Compound  Case  Theory  Remark  Result
H-terminated Ge(111) (one H per surface Ge atom)  etch step Cl2(g) → Cl (on a further Ge) + Cl (on a further Ge), with the surface's Ge-Ge and Ge-Ge parted, and Ge-H formed (the first reaction of Cl2 near the Ge-Ge back bond of (*Ge)GeCl3; once the site has reacted with 2 HCl), periodic slab with a lateral area of 1.25 nm²  r2SCAN+rVV10  -  ΔE_ZPE, adsorbed reactant to TS -0.02 eV; ΔZPE (separated reactants → TS) -0.01 eV; ΔZPE_ads (before reaction) 0.01 eV; zero-point vibrational energy (ZPVE) contribution to the reaction energy from isolated reactants to product 0.01 eV
CF2 on clean TaC(100)  coverage 0.78 per nm², reacted: split into CF (on C and Ta) and F (on Ta), 1 C-F bond opened  vdW-DF2  the same calculation in r2SCAN+rVV10 missed its lab check; other products may be lower  reactive chemisorption energy, gas-phase reference (negative = exothermic) -3.78 eV